Calculated properties

Co1 Fe1 Ge4 Mn2 Y2 [C222] by HISS → V/N 18.0 Å^3/atom
CrPt5 [P4/mmm] by GGA-PBEsol → V/N 14.4 Å^3/atom
Ir3 Re1 [P63/mmc] by GGA-PBEsol → V/N 14.1 Å^3/atom
Ba1 Co1 Ir1 O6 [P312] by GGA-PBEsol → V/N 13.8 Å^3/atom
I2 Lu2 Pb1 [R-3m] by r²SCAN+D3(BJ) → V/N 33.8 Å^3/atom
Co2 Cu1 Nb1 [Fm-3m] by HSE03 (remark: doubtful: a missing or small moment may come from starting with too little spin, or none) → V/N 12.1 Å^3/atom
As2 Ga1 In2 P1 [Imm2] by PET-OMAD-S (machine-learned potential) → V/N 25.3 Å^3/atom
Mg5 S3 Se3 Zn1 [R3] by AM05 → V/N 23.9 Å^3/atom